Simulation summary

amorphous InGaZnO4, O atom (bonded to 1 In, 1 Ga and 2 Zn; 3.33 Å from the defect) at interstitial H (charge -1; as H on metal; nearest metals Zn at 1.7 Å, Zn at 1.7 Å, In at 2.6 Å, Ga at 3.3 Å and Zn at 3.3 Å) by DFT-r2SCAN (remark: not checked against measurements; a learned potential made the glass; usually not the lowest form at this charge; without the cell's charged background, about 0.2 eV higher per unit of positive charge; with the core hole its sign may differ) => initial-state contribution to the O 1s binding energy shift from the average over O atoms in the defect-free film -0.07 eV, initial-state oxygen 1s core-electron binding energy minus that of the same atom without the defect 0.10 eV